DFT results

| Crystal | Case | Functional | Remark | Quadrupole coupling eQVzz/h of ⁶⁹Ga [MHz] | Net spin on the atom (in its Voronoi cell) [electrons] |
|---|---|---|---|---|---|
| GaN (gallium mononitride) | Li incorporated on the Ga sublattice adjacent to Fe incorporated on the Ga sublattice, charge -1, spin 3, about Cs symmetry, nucleus: Ga with 4 N at 1.92 to 1.95 Å, 5.23 Å from the atom with the most spin | r2SCAN on HSE06 geometries | a state with opposed spins is lower; not HSE06's ground state | 12.1 | -0.005 |